{"compound": "rhombohedral TiHfC2", "space_group": "R-3m, no. 166", "method": "DFT (r2SCAN)", "volume [Å³ per atom]": 11.3}
{"compound": "CrMnIr6", "space_group": "P4/mmm", "method": "DFT (r2SCAN)", "interband ε2 (3 eV)": 30, "interband ε2 (5 eV)": 7.5}
{"compound": "trigonal NiRbIO6", "space_group": "P312, no. 149", "method": "r²SCAN shifted to the HSE06 gap", "onset of direct absorption at 1 per μm [eV]": 3.29, "theoretical onset above band gap [eV]": 0.02, "onset of direct absorption at 10 per μm [eV]": 3.49, "direct absorption at 589 nm [per μm]": 0.00, "efficiency of an ideal solar cell 0.5 μm thick by direct absorption [%]": 2.3}
{"compound": "tetragonal RhLaGeN", "space_group": "P4/nmm, no. 129", "method": "DFT (r2SCAN)", "states at the Fermi level [per eV per atom]": 0.33}
{"compound": "skutterudite Ru4TbP12", "method": "DFT (r2SCAN)", "states at the Fermi level [per eV per atom]": 0.24}
{"compound": "orthorhombic AcTeCl", "space_group": "Pnma, no. 62", "method": "r²SCAN+rVV10", "distance to the next valence band [eV]": 0.09}
{"compound": "CeFe(PO4)2", "space_group": "P-3", "method": "hybrid DFT (HSE06)", "theoretical band gap [eV]": 2.78}
{"compound": "Zr4AuGa", "space_group": "P4/mcc", "method": "DFT (r2SCAN)", "theoretical band gap with spin-orbit coupling [eV]": 0.00}